{"compound": "Si(100)-(2×1) with coadsorbed NH2 and H (one pair per dimer, all NH2 along one edge of the dimer row)", "system": "band of the symmetric Si-N stretch of NH bonded to two Si (mixed with the rock of CH3 bonded to Si; Si-C stretch of CH3 bonded to Si; one mode per cell) at the reacting site after the step N-H* + SiMe3(NMe2) → N-SiMe3* + HNMe2, supercell cross-section 1.2 nm²", "method": "rev-vdW-DF2", "remark": "the product may have lower forms", "harmonic wavenumber [cm-1]": 653}
{"compound": "amorphous SiO2 with 4.1 OH/nm²", "system": "band of the bend of OH bonded to Si (mixed with the Si-O stretch of OH bonded to Si; the lower in wavenumber of 2 such; 3 modes per cell) at the reacting site after the step O-H* + HfCl4 → O-HfCl3* + HCl, supercell cross-section 1.5 nm²", "method": "r2SCAN+rVV10", "remark": "such values missed their lab check in r2SCAN+rVV10; one small patch, and a learned potential made the glass; the product may have lower forms", "harmonic wavenumber (intensity-weighted mean) [cm-1]": 882}
{"compound": "amorphous InGaZnO4 with 6.9 OH/nm²", "system": "gain peak (mostly the O-H stretch of weakly hydrogen-bonded OH bonded to Ga and In) in the infrared difference spectrum (after less before, reacting groups only, field normal to the surface, 20 cm-1 line width) of the step O-H* + Si2Cl6 → O-Si(SiCl3)Cl2* + HCl (SiCl3 = trichlorosilyl), supercell cross-section 1.2 nm²", "method": "r2SCAN+rVV10", "remark": "such values missed their lab check in r2SCAN+rVV10; one small patch, and a learned potential made the glass; the product may have lower forms", "harmonic wavenumber [cm-1]": 3711}
{"compound": "indium phosphide (InP)", "system": "H-H pair (H_i–H_i), charge 0, D2d symmetry, local vibrational mode: the 3rd highest of 3, mainly a rattling of the whole H2 molecule", "method": "HSE06 at r2SCAN's lattice", "harmonic wavenumber (64-site cell, one k-point) [cm-1]": 547}
{"compound": "NH2/NH-terminated β-Si3N4(0001) (6.0 NH2 nm⁻², 6.0 NH nm⁻²)", "system": "band of the antisymmetric N-H stretch of weakly hydrogen-bonded NH2 bonded to Si (4 modes per cell) at the reacting site before the step Ru(chd)(CO)3 → Ru(chd)(CO)2* + CO (chd = 1,3-cyclohexadiene), supercell cross-section 1.5 nm²", "method": "r2SCAN+rVV10", "remark": "such values missed their lab check in r2SCAN+rVV10", "harmonic wavenumber (intensity-weighted mean) [cm-1]": 3600, "harmonic wavenumber with D in place of H [cm-1]": 2654}
{"compound": "hydroxylated monoclinic HfO2(-111), with 2.3 terminal OH and 2.3 bridging OH per nm²", "system": "band of the antisymmetric Ru-C stretch of CH bonded to two C and Ru (one mode per cell) at the reacting site after the step O-H* + RuCp2 → O-Ru(C5H5)* + CpH, 1.3 nm² cell", "method": "rev-vdW-DF2", "remark": "such values missed their lab check in r2SCAN+rVV10; the product may have lower forms; less sure, as it couples to atoms that were held", "harmonic wavenumber [cm-1]": 396}
{"compound": "Ge", "system": "C-In pair (C_Ge–In_Ge), at the measured lattice, charge -1, C3v symmetry, local vibrational mode: the highest of 2, 2-fold degenerate", "method": "HSE06", "harmonic wavenumber (64-site cell, one k-point) [cm-1]": 552}
{"compound": "bare Ru(0001)", "system": "band of the rock of CH3 bonded to N (mixed with the antisymmetric N-C stretch of CH3 bonded to N; the 3rd highest in wavenumber of 4 such; one mode per cell) at the reacting site after the step Ta(NMe2)5 → Ta(NMe2)4* + NMe2*, 1.0 nm² cell", "method": "r2SCAN+rVV10", "remark": "such values missed their lab check in r2SCAN+rVV10; the product may have lower forms", "harmonic wavenumber [cm-1]": 1037, "harmonic wavenumber with D in place of H [cm-1]": 810}
{"compound": "zinc-blende GaAs", "space_group": "F-43m", "system": "B on Ga's site next to a vacancy of Ga, charge -1, Cs symmetry, local vibrational mode: the 3rd highest of 3", "method": "r²SCAN", "harmonic wavenumber [cm-1]": 470, "harmonic wavenumber (64-site cell, one k-point) [cm-1]": 480, "harmonic wavenumber (¹⁰B in place of ¹¹B at the defect's B) [cm-1]": 491}
{"compound": "rhombohedral LaAlO3", "space_group": "R-3c", "system": "Mg-N pair (Mg_Al–N_O), charge +2, C1 symmetry, local vibrational mode: the 2nd highest of 2 found about its light atoms", "method": "r²SCAN", "remark": "its lab check passed, but had no case like this", "harmonic wavenumber [cm-1]": 891, "harmonic wavenumber (¹⁵N in place of ¹⁴N at the defect's N) [cm-1]": 885, "harmonic wavenumber (¹⁸O in place of ¹⁶O at a nearby O) [cm-1]": 864}